Relaxed structures from a DFT study of the reaction Sn-O + HCl → Sn-Cl + H-O of one molecule with one Sn-O bond in amorphous SnO2

They can include metastable forms, forms that only their symmetry keeps from distorting, and reference structures, such as a clean host or a free molecule. Many lattices were held, and may come from another functional. Learned potentials proposed many of the starting structures, and made any amorphous part.

A cell of the film with the gas or its products, at a minimum along the reaction's path (1 Cl, 1 H, 70 O and 35 Sn atoms), relaxed in r2SCAN+rVV10:
107
Lattice="11.0548 -0.0293 0.2936 -0.033 10.9348 0.0089 0.2999 0.0115 10.9934" pbc="T T T"
O 2.564 1.43 0.218
O 4.855 3.081 0.305
Sn 10.99 5.642 0.378
O 1.943 9.137 0.416
O 10.312 10.616 0.362
Sn 2.734 3.504 0.565
Sn 2.847 7.263 0.845
O 7.861 2.93 0.862
O 0.754 3.988 0.949
O 5.878 6.241 0.948
Sn 10.985 8.873 1.003
Sn 3.449 10.595 0.99
Sn 6.226 1.721 1.277
O 3.511 5.24 1.368
O 0.67 7.07 1.408
Sn 9.477 1.764 1.458
O 9.257 5.849 1.457
Sn 7.638 7.094 1.527
O 4.255 8.798 1.562
O 9.038 8.615 1.775
O 7.916 0.563 1.988
O 0.126 1.393 2.077
O 4.868 0.581 2.299
Sn 5.333 4.864 2.344
O 2.534 2.977 2.542
O 0.338 9.197 2.745
O 5.648 2.967 2.808
O 6.64 8.393 2.788
O 2.481 0.251 2.886
O 9.644 3.31 2.924
O 7.246 5.45 2.908
O 2.679 7.358 2.88
Sn 0.599 3.339 3.027
Sn 8.113 9.798 3.099
O 0.078 5.421 3.232
Sn 4.578 8.048 3.427
Sn 9.119 5.222 3.486
Sn 0.775 7.298 3.507
Sn 0.587 0.071 3.593
Sn 3.86 1.729 3.57
O 4.924 6.099 3.863
O 8.98 7.159 4.336
O 9.588 10.61 4.348
O 4.007 9.624 4.462
O 0.538 1.918 4.616
O 7.053 10.452 4.63
O 3.885 3.374 4.695
O 4.752 1.05 5.315
O 8.144 2.046 5.326
Cl 1.458 4.562 5.34
O 3.331 7.288 5.344
O 0.74 7.988 5.343
O 9.335 4.63 5.462
O 1.315 10.617 5.532
O 6.012 8.024 5.665
Sn 5.472 10.134 5.803
O 6.808 5.494 5.916
Sn 2.435 8.959 5.909
Sn 8.492 0.215 6.012
Sn 4.856 6.238 6.006
Sn 7.972 7.244 6.078
Sn 7.749 3.675 6.277
Sn 4.349 2.681 6.465
Sn 0.812 1.351 6.578
O 8.345 9.14 6.747
O 3.867 4.647 6.955
O 3.914 9.892 7.047
O 6.7 0.317 7.085
O 2.691 1.822 7.16
Sn 10.611 4.827 7.163
O 6.081 3.314 7.274
O 9.823 6.693 7.325
O 9.947 0.743 7.355
O 0.345 3.09 7.617
O 8.94 3.852 7.868
O 1.127 5.85 7.872
O 4.202 6.983 7.85
O 1.947 8.602 7.927
O 7.227 7.037 8.104
Sn 0.217 7.652 8.16
H 0.944 3.266 8.373
O 1.051 0.549 8.539
Sn 2.984 5.418 8.605
O 4.752 1.76 8.656
Sn 3.969 8.797 8.74
O 10.087 9.185 8.713
Sn 8.05 8.757 8.792
O 5.996 9.318 8.792
Sn 6.339 0.369 9.091
Sn 2.815 1.299 9.19
Sn 10.207 0.172 9.436
O 7.32 2.154 9.427
Sn 5.771 3.425 9.368
O 2.621 3.458 9.489
O 4.76 5.105 9.528
O 8.2 10.625 9.533
O 7.242 4.771 9.85
O 3.654 10.473 9.755
Sn 8.827 3.531 9.903
O 10.35 4.789 9.866
Sn 6.188 6.533 9.879
O 4.467 7.621 10.295
O 10.089 1.989 10.399
O 2.2 6.093 10.357
O 10.947 7.506 10.45
O 7.72 7.741 10.561
O 5.829 0.334 11.001

A cell of the film after the reaction (1 Cl, 1 H, 70 O and 35 Sn atoms), relaxed in r2SCAN+rVV10:
107
Lattice="11.0548 -0.0293 0.2936 -0.033 10.9348 0.0089 0.2999 0.0115 10.9934" pbc="T T T"
O 2.563 1.425 0.232
O 4.867 3.085 0.324
Sn 10.986 5.635 0.384
O 1.929 9.134 0.414
O 10.291 10.625 0.367
Sn 2.744 3.498 0.587
O 7.875 2.917 0.869
Sn 2.835 7.26 0.853
O 0.759 3.983 0.957
O 5.873 6.237 0.959
Sn 10.973 8.873 1.003
Sn 3.444 10.594 0.991
Sn 6.226 1.716 1.286
Sn 9.491 1.746 1.444
O 3.51 5.241 1.382
O 0.652 7.07 1.412
O 9.244 5.835 1.45
Sn 7.631 7.092 1.536
O 4.237 8.794 1.575
O 9.033 8.611 1.781
O 7.919 0.559 1.987
O 0.133 1.387 2.075
O 4.866 0.577 2.305
Sn 5.329 4.859 2.359
O 2.536 2.971 2.557
O 0.328 9.198 2.746
O 5.658 2.963 2.82
O 6.633 8.391 2.796
O 2.479 0.244 2.897
O 9.644 3.297 2.924
O 7.243 5.45 2.919
O 2.659 7.35 2.888
Sn 0.599 3.336 3.029
Sn 8.105 9.797 3.104
Sn 4.557 8.039 3.441
Sn 9.113 5.206 3.486
O 11.124 5.386 3.526
Sn 0.751 7.299 3.511
Sn 0.584 0.069 3.599
Sn 3.861 1.716 3.582
O 4.92 6.092 3.878
O 8.989 7.149 4.34
O 9.584 10.612 4.351
O 4.005 9.628 4.467
O 0.541 1.917 4.619
O 7.052 10.449 4.637
O 3.887 3.364 4.702
O 4.769 1.046 5.318
O 8.139 2.048 5.339
Cl 1.468 4.561 5.332
O 3.34 7.297 5.342
O 0.737 7.979 5.352
O 9.335 4.623 5.467
O 1.302 10.612 5.538
O 6.013 8.019 5.679
Sn 5.473 10.126 5.811
O 6.81 5.491 5.931
Sn 2.43 8.96 5.913
Sn 8.49 0.215 6.017
Sn 4.853 6.238 6.028
Sn 7.973 7.239 6.083
Sn 7.756 3.673 6.302
Sn 4.355 2.672 6.471
Sn 0.818 1.355 6.58
O 8.343 9.138 6.751
O 3.865 4.637 6.963
O 3.913 9.882 7.05
O 6.701 0.31 7.094
Sn 10.623 4.835 7.146
O 2.712 1.775 7.151
O 6.082 3.314 7.288
O 9.81 6.689 7.331
O 9.947 0.749 7.361
O 0.454 3.143 7.577
O 8.967 3.835 7.886
O 1.119 5.868 7.866
O 4.157 6.98 7.857
O 1.924 8.631 7.93
O 7.211 7.038 8.112
Sn 0.208 7.657 8.161
H 0.256 3.048 8.531
O 1.031 0.585 8.555
Sn 2.958 5.383 8.612
O 4.753 1.756 8.663
Sn 3.947 8.797 8.747
O 10.071 9.181 8.721
Sn 8.029 8.758 8.796
O 5.98 9.319 8.8
Sn 6.324 0.371 9.097
Sn 2.807 1.32 9.196
Sn 10.191 0.162 9.432
O 7.303 2.16 9.446
Sn 5.749 3.43 9.378
O 2.698 3.453 9.528
O 4.758 5.121 9.525
O 8.186 10.627 9.538
O 3.639 10.48 9.755
Sn 8.794 3.543 9.928
O 10.375 4.736 9.878
O 7.228 4.781 9.855
Sn 6.174 6.544 9.893
O 4.456 7.631 10.308
O 10.098 2.002 10.362
O 2.189 6.088 10.364
O 10.932 7.499 10.451
O 7.709 7.747 10.571
O 5.822 0.33 11.009

A cell of the film after the reaction (1 Cl, 1 H, 70 O and 35 Sn atoms), relaxed in r2SCAN+rVV10:
107
Lattice="10.6012 -0.0528 0.2385 -0.0532 11.1189 -0.2633 0.2412 -0.2624 10.9249" pbc="T T T"
Sn 0.7 6.943 0.215
O 10.277 8.605 0.235
O 6.045 4.147 0.257
O 4.939 6.994 0.332
O 2.63 2.464 0.598
Sn 4.126 3.888 0.725
O 2.247 9.452 0.727
O 6.263 0.301 0.885
O 7.653 8.65 0.958
Sn 9.641 4.184 1.135
O 4.68 9.243 1.367
O 9.535 6.22 1.543
O 0.484 0.33 1.606
Sn 6.971 2.081 1.665
O 5.023 2.601 1.939
O 6.762 6.059 1.868
O 3.623 5.378 1.958
Sn 6.509 10.041 2.1
Sn 1.601 1.925 2.246
O 0.608 3.746 2.153
O 1.436 6.933 2.16
O 8.444 3.193 2.305
Sn 4.966 7.067 2.384
Sn 8.176 7.334 2.57
Sn 3.167 9.866 2.646
O 8.286 -0.073 2.779
O 3.105 0.743 2.968
Sn 1.892 5.092 3.064
O 6.483 8.353 3.188
O 9.621 8.56 3.25
Sn 10.008 10.563 3.223
O 2.786 3.227 3.301
O 1.28 9.727 3.419
O 3.457 8.022 3.455
O 6.507 1.617 3.611
O 5.049 10.456 3.607
O 0.424 1.331 3.848
Sn 4.438 2.156 3.845
O 0.145 5.812 4.006
Sn 0.644 7.852 4.001
O 5.024 6.258 4.192
H 10.388 1.997 4.327
O 7.903 6.53 4.369
O 2.628 5.435 4.924
O 5.459 3.567 4.973
O 7.953 4.169 5.082
Sn 6.356 5.379 5.332
O 9.979 10.55 5.321
Sn 7.186 2.313 5.38
Sn 3.675 7.207 5.482
O 4.648 1.228 5.632
Sn 9.255 5.76 5.63
Sn 5.525 10.371 5.604
O 1.911 2.553 5.73
O 1.831 7.993 5.657
O 7.344 0.309 5.857
Cl 9.583 2.456 5.997
O 10.002 7.643 5.981
Sn 0.886 0.886 6.088
O 4.337 8.931 6.24
O 2.222 10.697 6.194
Sn 1.959 4.359 6.541
O 7.059 9.053 6.525
O 5.149 6.349 6.701
O 7.666 6.036 6.919
Sn 8.654 10.322 6.863
O 10.568 5.069 6.977
O 6.562 2.805 7.285
O 3.854 4.038 7.301
Sn 4.661 2.182 7.434
Sn 0.687 7.79 7.405
O 2.437 6.221 7.453
O 5.077 0.024 7.759
Sn 6.6 7.554 7.837
O 10.351 0.434 7.956
Sn 2.958 10.614 8.035
O 9.493 8.912 8.148
O 2.968 1.596 8.213
O 1.129 3.55 8.276
O 7.829 0.362 8.603
O 8.96 3.043 8.583
O 1.756 9.045 8.642
Sn 3.993 5.63 8.663
O 4.794 7.527 8.81
Sn 10.143 4.681 8.985
O 6.035 5.079 9.005
O 10.642 6.614 9.207
Sn 7.04 3.234 9.294
O 7.855 7.009 9.434
O 6.801 9.237 9.372
O 5.432 1.933 9.502
Sn 9.449 1.2 9.585
Sn 6.082 -0.032 9.671
Sn 1.981 2.505 9.749
O 4.167 10.192 9.686
O 1.734 0.394 9.769
O 3.454 4.081 9.926
Sn 8.706 8.772 10.062
O 2.732 6.805 10.225
O 8.613 4.646 10.444
O 9.596 10.591 10.384
Sn 4.033 8.336 10.527
O 0.727 4.746 10.589
Sn 0.963 10.069 10.591
O 7.888 1.909 10.682
O 10.66 2.283 10.802
Sn 6.928 5.83 10.774

A cell of the film after the reaction (1 Cl, 1 H, 70 O and 35 Sn atoms), relaxed in r2SCAN+rVV10:
107
Lattice="10.6012 -0.0528 0.2385 -0.0532 11.1189 -0.2633 0.2412 -0.2624 10.9249" pbc="T T T"
O 6.075 4.185 0.275
Sn 0.723 6.961 0.266
O 10.293 8.62 0.269
O 4.932 6.972 0.386
O 2.636 2.481 0.703
Sn 4.188 3.833 0.751
O 2.257 9.462 0.756
O 6.282 0.283 0.925
O 7.663 8.635 0.997
Sn 9.684 4.19 1.196
O 4.699 9.239 1.403
O 0.462 0.362 1.611
O 9.567 6.228 1.6
Sn 7.113 1.976 1.749
O 6.791 6.06 1.911
O 5.147 2.611 1.987
O 3.662 5.276 2.045
Sn 6.526 10.015 2.134
O 0.67 3.734 2.213
O 1.484 6.919 2.2
Sn 1.601 1.878 2.366
O 8.482 3.22 2.368
Sn 4.988 7.03 2.433
Sn 8.2 7.335 2.623
O 8.307 -0.046 2.744
Sn 3.19 9.86 2.679
O 3.233 0.734 2.874
Sn 1.916 5.088 3.114
O 6.493 8.341 3.233
O 9.635 8.59 3.262
Sn 10.043 10.61 3.264
O 1.316 9.674 3.428
O 3.507 8.019 3.497
O 2.773 3.136 3.561
O 5.09 10.478 3.649
O 6.6 1.609 3.7
Sn 4.565 2.089 3.846
O 0.648 1.117 3.971
O 0.161 5.819 4.048
Sn 0.64 7.856 4.038
O 5.029 6.231 4.243
O 7.915 6.537 4.418
H 2.186 2.762 4.888
O 5.504 3.534 5.047
O 2.634 5.447 4.987
O 7.978 4.199 5.162
Sn 6.364 5.378 5.398
O 9.914 10.446 5.351
Sn 7.28 2.332 5.463
Sn 3.697 7.242 5.521
O 4.579 1.22 5.671
Sn 9.269 5.769 5.677
O 1.835 7.995 5.698
Sn 5.523 10.397 5.657
O 7.342 0.329 5.933
Cl 9.671 2.469 5.87
O 1.909 2.63 5.854
Sn 0.799 0.813 5.996
O 10.009 7.648 6.024
O 2.203 10.756 6.232
O 4.305 8.983 6.279
O 7.038 9.062 6.574
Sn 1.976 4.49 6.67
O 5.172 6.394 6.74
Sn 8.629 10.323 6.916
O 10.584 5.091 7.033
O 7.688 6.052 6.973
O 6.585 2.81 7.351
O 3.876 4.088 7.356
Sn 4.678 2.216 7.458
O 2.484 6.296 7.533
Sn 0.683 7.832 7.45
O 5.081 0.064 7.804
O 10.321 0.457 7.936
Sn 6.624 7.56 7.891
Sn 2.951 10.669 8.066
O 9.489 8.919 8.19
O 2.998 1.648 8.274
O 1.16 3.586 8.335
O 8.972 3.057 8.599
O 7.827 0.375 8.661
O 1.753 9.09 8.678
Sn 4.027 5.657 8.753
O 4.823 7.551 8.867
Sn 10.15 4.692 9.043
O 6.06 5.11 9.034
O 10.674 6.624 9.248
Sn 7.065 3.243 9.357
O 6.813 9.25 9.419
O 7.883 7.023 9.484
Sn 9.473 1.217 9.599
O 5.446 1.954 9.576
Sn 6.081 -0.017 9.718
O 4.165 10.213 9.719
O 1.726 0.433 9.796
Sn 2.004 2.533 9.827
O 3.477 4.089 9.99
Sn 8.719 8.791 10.112
O 2.755 6.822 10.269
O 9.616 10.607 10.398
O 8.643 4.658 10.495
O 0.758 4.761 10.646
Sn 4.051 8.358 10.57
Sn 0.979 10.088 10.62
O 7.933 1.917 10.742
O 10.67 2.314 10.826
Sn 6.95 5.851 10.819

A cell of the film with the gas or its products, at a minimum along the reaction's path (1 Cl, 1 H, 70 O and 35 Sn atoms), relaxed in r2SCAN+rVV10:
107
Lattice="10.6012 -0.0528 0.2385 -0.0532 11.1189 -0.2633 0.2412 -0.2624 10.9249" pbc="T T T"
O 10.342 8.609 0.108
O 5.989 4.065 0.265
O 4.944 7.146 0.396
O 7.939 7.503 0.443
Sn 0.693 6.988 0.457
O 2.565 2.506 0.707
Sn 4.014 3.989 0.76
O 2.217 9.463 0.814
Cl 8.131 10.089 0.796
O 5.957 0.621 0.946
Sn 9.65 4.153 1.099
Sn 6.739 2.431 1.468
O 4.661 9.466 1.47
O 0.375 0.321 1.587
O 9.66 6.054 1.799
O 6.593 5.909 1.933
O 3.588 5.474 2.015
O 4.906 2.912 2.117
O 0.621 3.775 2.096
O 8.375 3.168 2.206
O 1.459 6.998 2.326
Sn 1.463 1.921 2.397
Sn 5.002 7.129 2.439
Sn 6.365 10.456 2.409
Sn 8.13 7.144 2.53
Sn 3.086 9.874 2.731
O 6.602 8.436 2.892
O 3.078 0.762 3.033
Sn 1.907 5.098 3.138
O 9.557 8.461 3.169
Sn 9.982 10.534 3.293
O 2.692 3.242 3.417
O 1.218 9.648 3.432
O 8.168 -0.068 3.541
O 6.339 1.495 3.467
O 3.501 8.058 3.517
Sn 4.37 2.215 3.89
O 4.931 10.348 3.855
O 0.348 1.228 3.965
O 0.243 5.704 4.084
Sn 0.48 7.802 4.08
O 7.942 6.079 4.271
O 5.13 6.458 4.315
O 5.79 3.63 4.753
O 2.742 5.452 4.993
O 8.956 3.293 5.116
Sn 7.315 2.284 5.207
Sn 6.34 5.416 5.44
O 10.047 10.311 5.377
Sn 3.656 7.259 5.517
Sn 9.314 5.277 5.552
O 1.808 8.051 5.649
O 4.637 1.36 5.663
O 1.86 2.596 5.748
Sn 5.514 10.482 5.733
Sn 0.947 0.861 5.871
O 7.325 0.438 5.956
O 9.923 7.398 5.994
O 2.306 10.736 6.17
O 7.061 9.135 6.409
O 4.45 8.895 6.476
Sn 1.97 4.354 6.585
O 7.751 5.316 6.794
O 5.166 6.415 6.802
Sn 8.658 10.399 6.808
O 10.661 5.003 6.985
O 6.551 2.841 7.192
O 3.876 4.122 7.312
Sn 0.656 7.811 7.338
Sn 4.672 2.25 7.484
O 2.334 6.261 7.532
O 10.239 0.763 7.617
O 5.074 0.085 7.809
Sn 6.146 7.974 7.805
Sn 2.98 10.657 8.045
O 9.591 9.074 8.07
O 2.952 1.651 8.185
O 8.936 3.173 8.355
O 1.146 3.58 8.352
O 7.849 0.354 8.589
O 1.735 9.098 8.612
Sn 3.857 5.682 8.764
Sn 10.127 4.742 8.948
O 7.494 6.932 8.896
O 4.523 7.59 8.891
O 10.258 6.754 9.035
O 5.821 5.04 9.14
Sn 7.021 3.337 9.161
Sn 9.445 1.449 9.308
O 6.757 9.271 9.336
O 5.425 2 9.46
Sn 8.785 8.248 9.736
O 4.2 10.212 9.696
Sn 6.133 0.058 9.776
O 1.912 0.414 9.845
Sn 1.993 2.48 9.791
O 3.331 4.122 9.981
O 9.988 -0.253 10.273
O 8.521 4.637 10.348
O 2.669 6.843 10.382
O 7.865 1.926 10.522
O 0.606 4.933 10.518
Sn 4.012 8.423 10.65
Sn 1.056 10.064 10.563
O 10.62 2.371 10.719
Sn 6.873 5.878 10.739
H 9.522 -0.072 11.119

A cell of the film after the reaction (1 Cl, 1 H, 70 O and 35 Sn atoms), relaxed in r2SCAN+rVV10:
107
Lattice="10.6012 -0.0528 0.2385 -0.0532 11.1189 -0.2633 0.2412 -0.2624 10.9249" pbc="T T T"
O 10.338 8.642 0.155
O 5.978 4.082 0.259
O 4.907 7.051 0.36
Sn 0.683 7.001 0.474
O 7.834 7.645 0.501
Cl 8.277 10.465 0.452
O 2.483 2.67 0.791
Sn 4.004 4.057 0.774
O 2.225 9.446 0.834
O 5.9 0.597 0.974
Sn 9.646 4.155 1.135
O 4.678 9.364 1.441
Sn 6.721 2.426 1.483
O 0.37 0.367 1.627
O 9.639 6.085 1.773
O 6.597 5.927 1.94
O 4.879 2.909 2.091
O 3.575 5.5 2.062
O 8.337 3.199 2.219
O 0.547 3.791 2.213
Sn 6.419 10.412 2.299
O 1.435 6.999 2.354
Sn 4.999 7.16 2.407
Sn 1.444 1.958 2.457
Sn 8.134 7.154 2.547
Sn 3.101 9.885 2.707
O 6.625 8.458 2.887
O 3.067 0.773 3.013
Sn 1.886 5.111 3.175
O 9.558 8.468 3.182
Sn 9.991 10.532 3.294
O 8.178 -0.1 3.415
O 1.233 9.659 3.442
O 6.365 1.537 3.471
O 2.691 3.257 3.468
O 3.504 8.078 3.512
O 4.963 10.382 3.768
Sn 4.377 2.207 3.871
O 0.319 1.222 4
O 0.228 5.738 4.131
Sn 0.468 7.832 4.123
O 7.946 6.102 4.287
O 5.142 6.484 4.285
O 5.749 3.632 4.776
O 2.734 5.454 5.026
O 8.929 3.326 5.132
Sn 7.298 2.308 5.222
Sn 6.325 5.42 5.41
O 10.022 10.254 5.364
Sn 3.662 7.264 5.477
O 4.571 1.329 5.645
Sn 9.298 5.3 5.595
O 1.815 8.034 5.673
Sn 5.47 10.474 5.684
O 1.81 2.596 5.765
O 7.288 0.422 5.895
Sn 0.896 0.866 5.909
O 9.927 7.405 6.062
O 2.192 10.704 6.267
O 4.443 8.886 6.433
O 7.036 9.12 6.394
Sn 1.937 4.337 6.615
Sn 8.594 10.419 6.747
O 7.703 5.322 6.795
O 5.138 6.397 6.781
O 10.63 4.999 7.039
O 6.514 2.779 7.199
O 3.857 4.081 7.302
Sn 0.703 7.762 7.383
O 10.01 0.905 7.464
Sn 4.618 2.197 7.482
O 2.292 6.212 7.586
O 5.04 0.07 7.784
Sn 6.152 7.938 7.8
O 9.585 9.116 8.085
Sn 2.968 10.649 8.113
O 2.872 1.623 8.189
O 8.886 3.197 8.428
O 1.111 3.546 8.392
O 7.829 0.306 8.615
O 1.744 9.081 8.649
Sn 3.883 5.638 8.732
H 10.169 10.187 8.829
O 7.526 6.912 8.908
O 4.514 7.546 8.867
Sn 10.122 4.741 9.009
O 5.851 5.039 9.111
O 10.26 6.767 9.098
Sn 6.959 3.314 9.164
Sn 9.395 1.436 9.348
O 6.752 9.226 9.316
O 5.378 1.957 9.464
O 4.267 10.11 9.66
O 10.411 -0.233 9.813
Sn 6.128 0.02 9.784
Sn 1.98 2.459 9.842
Sn 8.754 8.27 9.78
O 3.364 4.096 9.953
O 2.216 0.409 10.122
O 8.555 4.674 10.431
O 2.647 6.82 10.389
O 7.802 1.921 10.526
O 0.637 4.903 10.569
Sn 3.984 8.363 10.631
Sn 6.897 5.883 10.748
Sn 1.048 10.122 10.656
O 10.59 2.321 10.763

A cell of the film with the gas or its products, at a minimum along the reaction's path (1 Cl, 1 H, 70 O and 35 Sn atoms), relaxed in r2SCAN+rVV10:
107
Lattice="10.684 0.0784 0.0912 0.0793 10.8844 -0.5332 0.0901 -0.5462 10.9422" pbc="T T T"
O 0.339 1.631 0.013
O 7.973 8.654 0.196
Sn 3.542 9.86 0.186
O 9.42 3.807 0.432
O 1.651 10.426 0.373
Sn 4.894 5.217 0.491
Sn 7.306 6.842 0.485
O 1.994 3.142 0.815
O 3.725 1.07 1.055
Sn 0.145 6.705 1.211
O 3.246 5.978 1.334
O 6.278 -0.019 1.402
Cl 8.6 1.332 1.436
O 8.904 6.065 1.425
Sn 9.026 9.735 1.498
H 7.17 0.384 1.609
O 6.98 3.404 1.625
O 4.379 3.703 1.836
O 1.766 7.986 1.78
Sn 5.47 2.006 1.865
O 6.056 6.074 1.933
O 4.379 9.094 1.852
Sn 1.212 1.421 1.964
O 0.471 5.06 2.333
Sn 2.438 4.409 2.424
O 10.069 8.347 2.474
Sn 9.143 4.191 2.563
O 7.17 8.27 2.578
O 10.46 0.082 2.819
Sn 3.47 7.435 2.76
O 10.431 2.615 3.119
Sn 0.994 9.419 3.134
Sn 6.069 9.842 3.067
O 8.057 10.669 3.102
O 2.206 0.181 3.38
O 2.345 2.701 3.407
O 5.071 0.847 3.504
Sn 6.697 6.641 3.791
O 8.56 5.626 3.917
O 2.717 5.796 3.9
O 8.051 2.923 4.032
O 4.967 7.859 4.112
O 2.521 8.588 4.141
Sn 9.291 1.251 4.289
Sn 3.292 1.411 4.579
O 5.819 5.051 4.575
O 10.656 10.285 4.745
O 6.27 10.06 5.083
O 0.146 4.721 5.3
O 0.278 7.397 5.268
O 7.638 7.561 5.321
O 4.823 2.438 5.49
Sn 6.742 3.614 5.509
Sn 9.284 6.275 5.726
Sn 3.739 8.729 5.727
Sn 1.776 5.977 5.754
O 3.788 -0.038 6.011
O 1.812 1.685 6.045
O 9.843 2.008 6.089
O 7.315 1.789 6.339
O 2.511 4.114 6.473
Sn 10.664 9.262 6.514
Sn 5.55 0.885 6.644
Sn 0.602 3.278 6.618
O 8.214 4.758 6.576
O 3.204 7.021 6.56
O 2.046 9.547 6.587
O 8.83 10.244 6.628
Sn 7.189 8.947 6.727
O 5.124 8.666 7.15
O 9.164 7.669 7.235
O 5.731 3.973 7.378
Sn 2.269 0.58 7.638
O 0.75 5.743 7.602
Sn 8.87 1.361 7.807
O 6.345 6.583 7.869
O 4.146 1.643 8.036
Sn 3.84 3.772 7.955
O 6.356 -0.063 8.145
O 0.228 0.264 8.195
O 10.343 3.014 8.439
Sn 7.283 4.931 8.392
O 0.45 8.549 8.366
O 7.851 2.997 8.689
O 3.525 5.613 8.761
Sn 4.782 7.344 8.779
O 7.569 8.858 8.751
O 2.127 2.54 8.95
Sn 1.657 6.401 9.216
Sn 9.281 7.904 9.316
O 2.678 -0.053 9.544
Sn 0.746 10.209 9.525
O 8.517 6.043 9.588
O 8.325 0.777 9.721
O 2.984 7.876 9.741
O 5.104 9.238 9.793
O 4.284 3.483 9.99
Sn 6.631 -0.435 10.095
Sn 0.555 3.008 10.22
Sn 3.555 1.661 10.303
O 0.186 7.172 10.426
O 6.79 4.416 10.468
O 9.78 9.574 10.473
Sn 7.735 2.564 10.643
O 1.161 4.897 10.55
O 5.454 6.55 10.605
O 5.828 1.409 10.65

A cell of the film after the reaction (1 Cl, 1 H, 70 O and 35 Sn atoms), relaxed in r2SCAN+rVV10:
107
Lattice="10.684 0.0784 0.0912 0.0793 10.8844 -0.5332 0.0901 -0.5462 10.9422" pbc="T T T"
O 9.573 10.147 -0.38
O 0.211 1.692 0.077
Sn 3.515 9.944 0.142
O 8.2 8.348 0.187
O 9.43 3.852 0.362
Sn 7.373 6.639 0.373
O 1.615 10.499 0.388
Sn 4.861 5.262 0.463
H 6.241 9.403 0.546
O 6.654 10.26 0.776
O 1.996 3.099 0.865
O 3.901 1.064 1.074
Sn 0.135 6.75 1.231
O 3.235 5.995 1.342
O 8.935 6.031 1.444
Sn 8.789 9.714 1.526
Cl 8.205 1.349 1.563
O 7.127 3.697 1.617
O 4.432 3.715 1.841
O 1.742 8.02 1.775
O 4.355 9.129 1.813
O 6.054 6.141 1.879
Sn 1.086 1.46 2.007
Sn 5.72 2.159 1.953
O 0.493 5.087 2.323
O 10.032 8.403 2.448
Sn 9.066 4.209 2.514
Sn 2.44 4.432 2.456
O 7.194 8.323 2.584
O 10.344 0.144 2.82
Sn 3.445 7.492 2.751
O 10.314 2.667 3.109
Sn 0.934 9.46 3.099
Sn 6.062 9.844 3.145
O 8.033 10.653 3.226
O 2.16 0.229 3.355
O 5.174 0.859 3.417
O 2.279 2.753 3.481
Sn 6.705 6.651 3.751
O 8.553 5.621 3.905
O 2.726 5.841 3.913
O 7.909 2.889 4.005
O 4.98 7.917 4.075
O 2.503 8.647 4.13
Sn 9.197 1.274 4.29
O 5.797 5.063 4.516
Sn 3.291 1.41 4.552
O 10.684 10.294 4.766
O 6.276 10.044 5.152
O 0.16 4.746 5.334
O 0.284 7.404 5.27
O 7.63 7.559 5.302
O 4.828 2.401 5.457
Sn 6.675 3.606 5.482
Sn 9.279 6.275 5.702
Sn 3.741 8.746 5.719
Sn 1.792 6 5.788
O 3.806 -0.047 5.95
O 1.841 1.662 6.067
O 9.825 2.005 6.059
O 7.299 1.773 6.327
O 2.497 4.123 6.524
O 8.182 4.736 6.5
O 3.276 7.013 6.543
Sn 10.679 9.26 6.51
Sn 0.612 3.234 6.56
O 2.075 9.541 6.65
O 8.843 10.218 6.642
Sn 5.551 0.858 6.687
Sn 7.21 8.906 6.765
O 9.149 7.636 7.228
O 5.13 8.71 7.156
O 5.694 3.966 7.35
O 0.802 5.886 7.627
Sn 2.267 0.578 7.697
Sn 8.857 1.34 7.78
O 6.362 6.598 7.834
O 4.137 1.607 8.034
Sn 3.825 3.732 7.997
O 6.426 -0.029 8.207
O 0.232 0.33 8.21
Sn 7.281 4.91 8.306
O 10.36 3.074 8.393
O 0.35 8.657 8.395
O 7.84 2.967 8.636
O 3.589 5.585 8.813
Sn 4.814 7.38 8.768
O 7.589 8.81 8.797
O 2.143 2.536 8.99
Sn 1.731 6.374 9.267
Sn 9.316 7.836 9.318
O 8.598 5.903 9.484
O 2.616 -0.022 9.634
Sn 0.599 10.278 9.587
O 8.442 0.783 9.727
O 3.017 7.892 9.735
O 5.121 9.291 9.776
O 4.321 3.41 10.019
Sn 6.753 -0.437 10.153
Sn 0.538 3.034 10.178
Sn 3.495 1.663 10.44
O 6.733 4.375 10.373
O 0.246 7.173 10.41
Sn 7.793 2.574 10.598
O 1.211 4.878 10.569
O 5.505 6.572 10.57
O 6.023 1.401 10.811
